{"formula": "FeGe₂", "sg": "I4/mcm, No. 140", "case": "Rh incorporated on the Ge sublattice (RhGe), 1 of 16 replaced", "xc": "r²SCAN+rVV10", "remark": "doubtful: it includes the strain energy of another functional's geometry", "substitution energy [eV]": 0.1}
{"formula": "Cu₂RhSe₄", "sg": "P2/m, No. 10", "case": "neutral Se vacancy defect (VSe) (next to 2 Cu and 2 Rh), relative to the pure elements, supercell of 28 atoms", "xc": "DFT (PBEsol)", "defect formation energy [eV]": 2.0}
{"formula": "ordered Zr₀.₇₅Ti₀.₂₅N(1 0 0)", "sg": "I4/mmm, No. 139", "case": "4.5 Å thick film", "xc": "DFT (PBEsol)", "WF [eV]": 2.5}
{"formula": "Ag4GaSn", "sg": "C2/m", "case": "neutral Sn interstitial, 24-atom cell", "xc": "HISS", "D(E) averaged from about 0.4 eV below to about 0.4 eV above EF [states/eV per atom]": 0.231}
{"formula": "Nb2Se", "sg": "C2/m", "case": "(100) surface, 6.9 Å film", "xc": "MS0", "remark": "doubtful: it includes the strain energy of another functional's geometry", "surface energy σ [J m-2]": 1.0}
{"formula": "La₃Y₂ScTe₆", "sg": "C2/m, No. 12", "case": "neutral Sc antisite on the La site (ScLa) (site 1 of 2), 36-atom simulation cell", "xc": "DFT (r2SCAN)", "avg. 1NN radial relaxation around the defect (+ outward, − inward) [Å]": -0.168, "maximum host-atom displacement [Å]": 0.194}
{"formula": "V9W", "sg": "P21/m", "xc": "DFT (r2SCAN)", "cell volume per atom [A^3/atom]": 14}
{"formula": "Co₄Ni₃Ag", "sg": "P2/m, No. 10", "case": "neutral Ag vacancy defect (VAg), 32-atom simulation cell", "xc": "DFT (r2SCAN)", "D(E) averaged from about 0.4 eV below to about 0.4 eV above EF [states/eV per atom]": 0.921, "spin polarisation near the Fermi level [%]": -70.18, "M_tot per cell [μ_B]": 39.18, "max. atomic spin moment ms [μ_B]": 2.078}
{"formula": "D03 Mg₃Pr(1 1 0)", "case": "5.2 Å thick film", "xc": "mBEEF", "net magnetic moment μ [μB/atom]": 0.7}
{"formula": "Ga3P2As", "sg": "P3m1", "case": "neutral As-on-Ga antisite (site 4 of 6), 48-atom cell, from the pure elements", "xc": "AM05", "remark": "doubtful: it includes the strain energy of another functional's geometry", "defect formation energy [eV]": 2.1}
{"formula": "V₅Mo", "sg": "P-3m1, No. 164", "case": "neutral vanadium antisite on the Mo site, vanadium-rich, 36 atoms/cell", "xc": "DFT-LDA", "remark": "doubtful: it includes the strain energy of another functional's geometry", "defect formation energy [eV]": 0.2}
{"formula": "La2AsTe", "sg": "P4/mmm", "case": "neutral Te interstitial, 32-atom cell, from the pure elements", "xc": "DFT (r2SCAN)", "defect formation energy [eV]": 1.0}
{"formula": "V₂Ir₃Al(1 1 0)", "sg": "P4/mmm, No. 123", "case": "5.9 Å thick film", "xc": "hybrid DFT (HSE06)", "D(E) averaged from about 0.2 eV below to about 0.2 eV above EF [states/eV per atom]": 0.624}
{"formula": "LuFeNO(1 1 0)", "sg": "P4/mmm, No. 123", "case": "4.6 Å thick film", "xc": "DFT (PBEsol)", "surface energy σ [J m-2]": 0.8}
{"formula": "YAu₈Al₂(1 1 0)", "sg": "C2/m, No. 12", "case": "4.0 Å thick film", "xc": "DFT (r2SCAN)", "surface energy σ [J m-2]": 0.9}
{"formula": "AuIn₄Sb", "sg": "R-3m, No. 166", "xc": "DFT (r2SCAN)", "D(E) averaged from about 0.2 eV below to about 0.2 eV above EF [states/eV per atom]": 0.393}
{"formula": "Mg₃BN₃", "sg": "P4/mmm, No. 123", "case": "Cu incorporated on the Mg sublattice (CuMg) (5-fold site), 1 of 24 replaced", "xc": "hybrid DFT (HSE06)", "remark": "doubtful", "M_tot per cell [μ_B]": 1}
{"formula": "Hf₃W₃C₄Si₂", "sg": "P3m1, No. 156", "xc": "hybrid DFT (HSE06)", "D(E) averaged from about 0.4 eV below to about 0.4 eV above EF [states/eV per atom]": 0.341, "Voigt–Reuss–Hill shear modulus [GPa]": 106.1, "aggregate Young's modulus Y (VRH) [GPa]": 276.9, "elastic tensor component C11 [GPa]": 318.2, "elastic tensor component C12 [GPa]": 153.1, "elastic tensor component C13 [GPa]": 215.3}
{"formula": "B₄CO₄(1 1 0)", "sg": "I-4, No. 82", "case": "12.1 Å thick film", "xc": "hybrid DFT (HSE06)", "calculated Eg^dir [eV]": 6.383}
{"formula": "NiB₄", "sg": "R-3m, No. 166", "case": "P incorporated on the B sublattice (PB) (7-fold site), 1 of 52 replaced", "xc": "hybrid DFT (HSE06)", "D(E) averaged from about 0.4 eV below to about 0.4 eV above EF [states/eV per atom]": 0.111}
{"formula": "Na₃VBr₆(1 0 0)", "sg": "C2, No. 5", "case": "6.7 Å thick film", "xc": "r²SCAN+D3(BJ)", "max. atomic spin moment ms [μ_B]": 1.884}
{"formula": "MnFe3PtPd", "sg": "Pmm2", "case": "(110) surface, 6.4 Å film", "xc": "vdW-DF", "net magnetic moment μ [μB/atom]": 2.2}
{"formula": "Ta₂Rh₂In(1 0 1)", "sg": "I4/mmm, No. 139", "case": "9.3 Å thick film", "xc": "DFT-LDA", "WF [eV]": 4.1}
{"formula": "InSb", "sg": "Cmcm, No. 63", "case": "Co incorporated on the In sublattice (CoIn) (site 1 of 2), Co doping level: 8.33%", "xc": "DFT (r2SCAN)", "D(E) averaged from about 0.4 eV below to about 0.4 eV above EF [states/eV per atom]": 0.427}